Q: What does hybrid DFT (HSE06) give for monoclinic LuWO₄ (010) (P2/c) (t_film = 11.0 Å) (remark: doubtful: it includes the strain energy of another functional's geometry)?
A: The surface energy γ is 0.61 J/m^2.

Q: What does r²SCAN+rVV10 give for a Cd atom occupying an Al lattice site (CdAl) (site 2 of 2) in orthorhombic ordered Sc₀.₃₇₅Ga₀.₃₇₅Al₀.₂₅N (Cmm2) (site fraction 1/4)?
A: The net magnetic moment of the simulation cell (spin only) is 1 μ_B and the largest single-site spin moment (m_max) is 0.260 μ_B.

Task: estimate the DFT (r2SCAN) result for a La atom occupying a Ca lattice site (LaCa) in antiperovskite Ca₃SnO (Pm3̄m) (site fraction 1/21).
Answer: unit-cell edge length a 4.834 Å, avg. dopant–NN distance (2 neighbors) 2.459 Å and change in average atomic volume 1.053 %

Task: estimate the DFT (r2SCAN) result for cubic VGe (001) (P2₁3) (t_film = 4.8 Å).
Answer: theoretical band gap 0.00 eV